According to LDA, a (110) slab of Ag4Cu (space group P4/mmm, tetragonal) (4.0 Å film) (remark: doubtful) has an electronic density of states near the Fermi level (within about 0.2 eV) of 0.364 states/eV per atom.

At the HSE06 level, H substituting for N in Ti2AlN (space group P63/mmc) (1 in 8) shows an electronic density of states near the Fermi level (within about 0.4 eV) of 0.375 states/eV per atom.

At the HSE06 level, a substitutional lithium impurity at the copper site in KH3Cu2S2O10 (space group C2/m, monoclinic) (1 in 4) (remark: doubtful) shows a calculated largest eigenvalue gap in the neighborhood of the Fermi level of 2.747 eV, a calculated E_LUMO − E_HOMO of 1.391 eV, a net magnetic moment of the simulation cell (spin only) of 2 μB and a largest atomic spin magnetic moment of 1.028 μB.

According to r2SCAN, a (110) film of RaTe (about 13 Å thick, with Cd for the outermost Ra) has an electron work function of 5.65 eV.